GGA-PBEsol gives trigonal Ga5InAs3Sb3 (P3m1, No. 156) (+1.6% (0001) biaxial strain) an energy relative to the unstrained cell of 5.118 meV/atom and a mean in-plane stress, positive in tension of 1.849 GPa. optB86b-vdW gives monoclinic CdSnGeZnO4 (Pm, No. 6) (under +1.5% shear between [010] and [001]) an energy relative to the unstrained cell of 0.273 meV/atom and a shear stress of 0.387 GPa. r²SCAN predicts that rutile GeO2 (P42/mnm, No. 136) (-1% [110] uniaxial strain) has an energy relative to the unstrained cell of 1.366 meV/atom and a uniaxial stress, positive in tension of -4.760 GPa. PET-OMat-S+D3(BJ) (machine-learned potential) gives monoclinic SbNTe (P21/c, No. 14) (+3% (001) biaxial strain) (remark: doubtful: it relaxed to a cell whose proportions differ from the given one's by over 8%) an energy relative to the unstrained cell of 1.844 meV/atom and a mean in-plane stress, positive in tension of 0.241 GPa. PBEsol+D3(BJ) predicts that ZnO (R3m) (+4.5% uniaxial strain along [0001]) has an energy relative to the unstrained cell of 9.287 meV/atom and a uniaxial stress, positive in tension of 6.631 GPa. r²SCAN gives rhombohedral IrCsTe2 (R-3m, No. 166) (+1.5% [0001] uniaxial strain) an energy relative to the unstrained cell of 1.084 meV/atom and a uniaxial stress, positive in tension of 0.745 GPa. BEEF-vdW gives monoclinic AlInSc2N4 (C2/m, No. 12) (-0.8% [100] uniaxial strain) an energy relative to the unstrained cell of 0.808 meV/atom and a uniaxial stress, positive in tension of -2.736 GPa. r²SCAN predicts that tetragonal Cd2SeTe (P-4m2, No. 115) (uniaxial strain ∥ [001]: -2.25%, transverse dimensions constant) has an energy relative to the unstrained cell of 3.337 meV/atom and a uniaxial stress, positive in tension of -1.292 GPa. r²SCAN predicts that trigonal Te (P3121, No. 152) (+0.5% [0001] uniaxial strain) has an energy relative to the unstrained cell of 0.113 meV/atom and a uniaxial stress, positive in tension of 0.194 GPa. r²SCAN predicts that monoclinic Ga2In3Sc3N8 (P2/m, No. 10) (-1.2% (010) biaxial strain) has an energy relative to the unstrained cell of 4.391 meV/atom and a mean in-plane stress, positive in tension of -5.241 GPa. GGA-PBEsol gives triclinic Bi2ScSbS6 (P1, No. 1) (+1.2% [001] uniaxial strain) an energy relative to the unstrained cell of 0.524 meV/atom and a uniaxial stress, positive in tension of 0.553 GPa. EAM (force field) predicts that Heusler TiCo2Al (Fm-3m) (+2% uniaxial strain along [110]) (remark: doubtful) has an energy relative to the unstrained cell of -0.277 meV/atom and a uniaxial stress, positive in tension of 0.181 GPa. r2SCAN+rVV10 predicts that MgSe (P42/mnm) (+3.38% shear strain between [001] and [110]) has an energy relative to the unstrained cell of 1.386 meV/atom and a shear stress of 0.490 GPa. SCAN+rVV10 predicts that 2H-SnS2 (P-3m1, No. 164) (under +3.6% shear between [0001] and [11-20]) has an energy relative to the unstrained cell of 0.749 meV/atom and a shear stress of 0.261 GPa. r2SCAN+SOC gives Pb3SnS4 (C2/m) (-0.75% biaxial strain in the (001) plane) an energy relative to the unstrained cell of 0.911 meV/atom and a mean in-plane stress, positive in tension of -0.779 GPa. PET-OMAD-S (machine-learned potential) gives A15 Nb3Si (+2% (001) biaxial strain) an energy relative to the unstrained cell of 11.93 meV/atom and a mean in-plane stress, positive in tension of 5.763 GPa. r²SCAN predicts that monoclinic Sn2Mg2Se3Te (Cm, No. 8) (-3% equibiaxial strain in (100), other strain components zero) has an energy relative to the unstrained cell of 14.82 meV/atom and a mean in-plane stress, positive in tension of -3.267 GPa. r2SCAN+rVV10 gives Pb3SnO6 (R-3) (+2% uniaxial strain along [11-20], other dimensions held) an energy relative to the unstrained cell of 3.595 meV/atom and a uniaxial stress, positive in tension of 3.992 GPa. GGA-PBEsol gives rhombohedral ZnGaInO4 (R3m, No. 160) (uniaxial strain ∥ [1-100]: +1.5%, transverse dimensions constant) an energy relative to the unstrained cell of 2.034 meV/atom and a uniaxial stress, positive in tension of 3.667 GPa. LDA predicts that rhombohedral CNH6F (R3m, No. 160) (+1% (0001) biaxial strain) has an energy relative to the unstrained cell of 0.191 meV/atom and a mean in-plane stress, positive in tension of 0.483 GPa. PET-MAD-S 1.6+D3(BJ) (machine-learned potential) predicts that Li3N (Pm-3m) (+1.5% uniaxial strain along [001]) has an energy relative to the unstrained cell of 1.164 meV/atom and a uniaxial stress, positive in tension of 1.719 GPa. PET-OMAD-S (machine-learned potential) predicts that Mg4Pt3AuGa2 (C2) (+3% biaxial strain in the (001) plane, other dimensions held) has an energy relative to the unstrained cell of 21.27 meV/atom and a mean in-plane stress, positive in tension of 6.006 GPa. LDA gives cubic NiScAs (F-43m, No. 216) (-0.5% (001) biaxial strain) an energy relative to the unstrained cell of 0.719 meV/atom and a mean in-plane stress, positive in tension of -1.357 GPa. SevenNet-l3i5 (machine-learned potential) gives Al2BP3 (P3m1) (-1.5% biaxial strain in the (0001) plane, other dimensions held) an energy relative to the unstrained cell of 3.981 meV/atom and a mean in-plane stress, positive in tension of -2.564 GPa. MACE-MPA-0 (machine-learned potential) predicts that InGaNAs (R3m) (-3% biaxial strain in the (0001) plane) has an energy relative to the unstrained cell of 12.19 meV/atom and a mean in-plane stress, positive in tension of -3.225 GPa. SevenNet-l3i5 (machine-learned potential) gives trigonal Mn2CaP2 (P-3m1, No. 164) (uniaxial strain ∥ [0001]: +1.5%, transverse dimensions constant) an energy relative to the unstrained cell of 1.311 meV/atom and a uniaxial stress, positive in tension of 1.638 GPa. SevenNet-0 (machine-learned potential) predicts that stannite-type InMn2CuSe4 (-2.25% (001) biaxial strain) has an energy relative to the unstrained cell of 3.134 meV/atom and a mean in-plane stress, positive in tension of -0.915 GPa. LDA gives trigonal AlAsSiSe (P3m1, No. 156) (uniaxial strain ∥ [11-20]: +2%, transverse dimensions constant) an energy relative to the unstrained cell of 3.268 meV/atom and a uniaxial stress, positive in tension of 2.252 GPa. r2SCAN+D3(BJ) predicts that orthorhombic SrO2 (Cmcm, No. 63) (+2.25% [001] uniaxial strain) has an energy relative to the unstrained cell of 4.076 meV/atom and a uniaxial stress, positive in tension of 3.280 GPa. rev-vdW-DF2 predicts that trigonal MoSiGe (P3212, No. 153) (+1.5% (0001) biaxial strain) has an energy relative to the unstrained cell of 6.233 meV/atom and a mean in-plane stress, positive in tension of 4.410 GPa. r²SCAN gives HgZn3STe3 (P3m1) (+1.6% biaxial strain in the (10-10) plane) an energy relative to the unstrained cell of 3.813 meV/atom and a mean in-plane stress, positive in tension of 1.340 GPa. AM05 predicts that orthorhombic AlGaB2Sb4 (Pmm2, No. 25) (+1% (001) biaxial strain) has an energy relative to the unstrained cell of 1.659 meV/atom and a mean in-plane stress, positive in tension of 1.186 GPa.